First-principles data

[HSE06] YAlO₃ (yttrium monoaluminate) (R32), 4 GPa: calculated electronic band gap = 5.93 eV
[PBEsol] CHfN₂Ti₂ (Imm2), +0.5% uniaxial deformation along [100]: cell parameter a = 3.096 Å, b-axis lattice constant = 4.329 Å, unit-cell parameter c = 9.237 Å, theoretical density = 8.430 g/cm3, average nearest-neighbor distance = 2.137 Å, minimum first-shell coordination distance d_min of Ti = 2.116 Å
[revPBE] F₂HfN₂Sn (P4̄m2): conduction-band effective mass = 0.35 m₀
[PBEsol+D3] orthorhombic silicon(IV) selenide, ε_biax = +1.5% in the (001) plane (remark: doubtful: it relaxed to a cell whose proportions differ from the given one's by over 8%): lowest optical phonon frequency at Γ (imaginary shown as negative) = 56.60 cm-1
[HSE06@PBE] AsGa₃PSb (Imm2), +2.4% uniaxial deformation along [001]: calculated electronic band gap = 0.89 eV
[PET-OMat-S (machine-learned potential)] ordered GeS₀.₂₅Se₀.₂₅Te₀.₅ (C2/m): VRH shear modulus G = 28.62 GPa, Young's modulus (Voigt–Reuss–Hill average) = 72.19 GPa
[LDA] Au₂Cd₂O₅ (P3̄m1): calculated electronic band gap = 0.00 eV
[PBEsol] MnSiZr (Pnma), magnetic ordering: ferromagnetic: magnetic moment = 0.50 μ_B/atom
[PBE+D3(BJ)] ordered HfS₁.₂₅Te₀.₇₅ (Pm): formation energy from the elements = -1.35 eV per atom
[HSE06@PBE] CsInO₆Zr₂ (P4/mmm): calculated direct band gap = 1.593 eV
[r²SCAN] B6O (R-3m), -4.5% uniaxial strain along [0001], other dimensions held: conduction-band effective mass = 0.33 m₀
[LDA] AlC₃W₄ (P6₃/mmc): calculated electronic band gap = 0.00 eV